First-principles data

At the PBE0-D3(BJ)//ωB97X-D3(BJ) level, the gas-phase dissociative ionization e⁻ + Mo(O)EtCl → MoEtCl + O⁺ + 2 e⁻ (remark: not checked against measurements; a ground state's spin is unsure) shows a thermochemical threshold energy at 0 K of 19.82 eV.
According to r2SCAN-D4//ωB97X-D3(BJ), the gas-phase dissociative ionization e⁻ + AlMe2(dmp) → AlMe2 + dmp⁺ (rearranged) + 2 e⁻ (dmp: 3-dimethylaminopropyl) (remark: not checked against measurements) has a thermochemical threshold energy at 0 K of 9.21 eV.
According to B2GP-PLYP-D3(BJ)//ωB97X-D3(BJ), the polar dissociation of an isolated Mg(SiH$_3$)$_2$ molecule to Mg(SiH$_3$)⁺ and SiH$_3$⁻ by electron impact (remark: not checked against measurements) has a thermochemical threshold energy at 0 K of 7.62 eV.
According to r2SCAN-D4//ωB97X-D3(BJ), the gas-phase dissociative electron attachment e⁻ + RhCp(CO)2 → Rh(CO)2 + Cp⁻ (remark: not checked against measurements) has a thermochemical threshold energy at 0 K of 2.04 eV.
According to CCSD(T)//ωB97X-D3(BJ), dissociative electron attachment to gas-phase WO$_2$H$_2$ yielding H⁻ and WO$_2$H (remark: not checked against measurements; some of this molecule's thresholds have a large triples correction) has a thermochemical threshold energy at 0 K of 2.73 eV.
According to ωB97M-V//ωB97X-D3(BJ), the gas-phase dissociative ionization e⁻ + SeMeBr → SeMe + Br⁺ + 2 e⁻ (remark: not checked against measurements) has a thermochemical threshold energy at 0 K of 13.79 eV.
At the B2GP-PLYP-D3(BJ)//ωB97X-D3(BJ) level, dissociative ionization of gaseous C$_2$H$_3$Cl into C$_2$H$_3$ + Cl⁺ + 2 e⁻ by electron impact (parent molecule: chloroethylene) (remark: this method's mean absolute error is over its lab check's limit) shows a thermochemical threshold energy at 0 K of 16.85 eV.
At the ωB97M-V//ωB97X-D3(BJ) level, the gas-phase ion-pair formation e⁻ + WF3(NH2) → WF2(NH2)⁺ + F⁻ + e⁻ (remark: not checked against measurements; a ground state's spin is unsure) shows a thermochemical threshold energy at 0 K of 9.70 eV.